Simulation summary

- trigonal GeS₂ (P3̄m1, trigonal): r²SCAN+rVV10 volumetric mass density 3.80 g cm⁻³, energy relative to the most stable decomposition products 115 meV per atom, cohesion energy 3.69 eV atom⁻¹ [lab value: GeS2 (orthorhombic, Fdd2): density 2.94 g/cm³ (single crystal); GeS2 (phase not stated): cohesive energy 3.63 eV per atom (heats of formation)]
- trigonal Ga₂SbS₂ (P3, trigonal): r²SCAN+D4 average volume per atom 25.8 A^3/atom